* Si4H, 2D form: SCAN ionization energy 5.0 eV